* SrNiO2 (space group Cmcm): r2SCAN+rVV10 ρ 5.44 g/cm^3, cohesive energy 5.23 eV per atom
* Rb3P (space group P6_3/m, no. 176): r²SCAN ρ 2.50 g/cm^3, ΔE vs. competing phases 12 meV per atom, cohesive energy 1.68 eV per atom, D(EF) 0.21 per eV per atom
* Mn2V3O8 (space group R-3, no. 148): r2SCAN+U ρ 4.35 g/cm^3, ΔE vs. competing phases 88 meV per atom
* TaPt2Zn (space group P4/mmm, no. 123): r²SCAN ρ 17.43 g/cm^3, ΔE vs. competing phases -25 meV per atom, cohesive energy 5.89 eV per atom, D(EF) 0.32 per eV per atom
* Rb3YCl6 (space group P21/c): r2SCAN+rVV10 ρ 2.80 g/cm^3, ΔE vs. competing phases 20 meV per atom, cohesive energy 3.98 eV per atom
* SrMg2Cu3As3 (space group P4/nmm): HSE ρ 5.49 g/cm^3, ΔE vs. competing phases 69 meV per atom
* CuBrCl (space group Cmc2_1, no. 36): r2SCAN+D4 ρ 4.18 g/cm^3, ΔE vs. competing phases 2 meV per atom
* RbGaSiO4 (space group P6_3, no. 173): GGA-PBE ρ 3.65 g/cm^3, ΔE vs. competing phases -61 meV per atom, cohesive energy 5.24 eV per atom